DFT results

We ran PBE on NiIrGe₂(100) surface (Pmn2₁, orthorhombic) (thickness t = 5.4 Å) and found that its E_vac − EF is 4.6 eV.
When a Ga-for-Si substitution (next to 2 Si and 2 Sn) in Si₂GeSn (Pmm2, orthorhombic) (in-plane biaxial strain of -2.4%, (001)-oriented ({001} in the tetragonal setting), 1 of 16 sites doped) is calculated with PET-OMat-S (machine-learned potential), the energy of substitution is 0.0 eV.
In experiments on bulk ZrSiO4 (body-centred tetragonal, I41/amd), the band gap is 6.5 eV (approximate). We ran PBE0@PBE on the (110) surface of ZrSiO4 (I41/amd) (9.4 Å film) and found that its computed band gap Eg is 7.1 eV.
We ran PBEsol on a Sn-for-As substitution in Ga₂InP₂As (Imm2, orthorhombic) (site fraction 1/5) and found that its lattice constant a is 3.926 Å, its lattice parameter b is 4.033 Å, its unit-cell parameter c is 17.38 Å, its ⟨dNN⟩ (dopant site, 4-fold coordination) is 2.640 Å and its lattice volume change on a per-atom basis is 1.486 %.
When a (11-20) slab of millerite (NiS) (R3m, rhombohedral) (thickness t = 4.7 Å) is calculated with PBEsol, the average DOS within approximately ±0.2 eV of the Fermi level is 0.726 states/eV per atom.
When Fe₄AsP (P4mm, tetragonal) is calculated with PBE (remark: not the ground state), the lattice constant a is 3.579 Å and the unit-cell parameter c is 5.718 Å.
We ran LDA on AlTa(010) surface (Cmmm, orthorhombic) (thickness t = 6.3 Å) and found that its average DOS within approximately ±0.2 eV of the Fermi level is 0.661 states/eV per atom.
We ran PET-MAD-S 1.6 (machine-learned potential) on hexagonal close-packed Ru(0001) surface (thickness t = 6.4 Å) and found that its surface energy γ is 2.8 J/m².
When an ultrathin sheet of alpha-SnSe (2 ML) is calculated with rev-vdW-DF2, the average nearest-neighbor distance is 2.744 Å, the separation of the outermost nuclei along the surface normal is 8.729 Å and the average interlayer spacing is 5.815 Å.
When Al₄As₃F₃(010) surface (Cm, monoclinic) (thickness t = 5.9 Å) is calculated with PBE, the average nearest-neighbor distance is 2.068 Å, the geometric slab thickness excluding atomic radii is 4.957 Å and the minimum distance between any two atoms is 1.687 Å.
When an ultrathin sheet of GeIn₂Te₄ is calculated with r2SCAN, the lattice constant a is 4.253 Å and the separation of the outermost nuclei along the surface normal is 10.36 Å.
We ran HSE06@PBE on SnMg₂SiN₄ (Pc, monoclinic) and found that its computed maximum gap around the Fermi energy is 3.557 eV and its computed energy gap between occupied and unoccupied states is 3.557 eV.
We ran LDA on an ultrathin sheet of Tl₃As₅O₉ (P31m, trigonal) (2 ML) (remark: doubtful) and found that its E_vac − EF is 7.4 eV.
In the lab, Al2O3 (amorphous) shows an electron affinity of 3 eV. We ran MS2 on Al₂O₃(11-20) surface (R-3, rhombohedral) (thickness t = 9.7 Å) and found that its electron affinity is 3.5 eV.
We ran RPBE on LaPd2Ga3 (P6/mmm) and found that its average DOS within approximately ±0.4 eV of the Fermi level is 0.411 states/eV per atom.
When O substituting for N in Ca2NCl (R-3m) (1 in 7) is calculated with r2SCAN, the energy of substitution is -2.4 eV.
As measured, BN (cubic, F-43m) has an electron affinity of -0.3 eV. We ran HSE06 on an ultrathin sheet of BN (P-6m2, hexagonal) (2 ML) (remark: doubtful) and found that its electron affinity is 0.9 eV.
We ran r2SCAN on a Pb-for-In substitution in Al₂InScN₄ (I-4, tetragonal) (site fraction 1/4) and found that its lattice constant a is 4.728 Å, its unit-cell parameter c is 9.096 Å, its ⟨dNN⟩ (dopant site, 4-fold coordination) is 2.307 Å and its lattice volume change on a per-atom basis is 1.568 %.
When a neutral Ag-on-S antisite in AgInSTe (R3m) (28-atom cell) is calculated with PBE+D3, the average DOS within approximately ±0.4 eV of the Fermi level is 0.366 states/eV per atom.
We ran revTPSS on a thin (001)-oriented layer of ZrHfO₄ (~7 Å slab cut parallel to the {100} planes of the tetragonal parent structure) and found that its computed minimum direct band gap is 3.826 eV.
We ran PBEsol on a Fe-for-Ti substitution in NiAs-type TiAs (biaxial ε∥ = -0.8% on (0001), doping level 1/18) and found that its average DOS within approximately ±0.4 eV of the Fermi level is 0.770 states/eV per atom, its spin polarization near the Fermi level is -3.08 %, its total spin moment per cell is 2.453 Bohr magnetons and its largest single-site spin moment (m_max) is 2.074 Bohr magnetons.
When a neutral vacant Cd site (site 1 of 4) in HgCd₂S₃ (P3m1, trigonal) (36-atom supercell, referenced to the pure elements) is calculated with MACE-MPA-0 (machine-learned potential), the formation enthalpy is 3.1 eV.
We ran LDA on FeB(001) surface (Pnma, orthorhombic) (thickness t = 5.9 Å) and found that its largest single-site spin moment (m_max) is 1.729 Bohr magnetons.
Experiment gives bulk ZnCu (Pm-3m) a band gap of 0 eV (metallic, no gap). We ran PBEsol on a (110) slab of beta-brass (ZnCu) (Pm-3m, cubic) (thickness t = 12.5 Å) and found that its computed band gap Eg is 0.0 eV.